We ran r2SCAN+rVV10 on Lu$_2$Sr$_3$Si$_3$O$_{12}$ in Ia$\bar{3}$d and found that its shear modulus of elasticity is 72 GPa and its Young's modulus is 183 GPa.
When a neutral Ag vacancy in KAgSe in P4/nmm (Ag-rich) is calculated with r2SCAN+rVV10, the E$_f$ is 0.68 eV.
We ran PBEsol on the (10$\bar{1}$) face of Ti$_2$Hf$_4$C$_2$N$_3$ in C2/m and found that its WF is 3.35 eV.
When CuVS3 in Pnma is calculated with r2SCAN, the mass per unit volume is 3.88 g/cm³, the decomposition energy ΔE$_d$ (compound minus competing phases) is 81 meV per atom and the E$_{coh}$ is 4.21 eV/atom.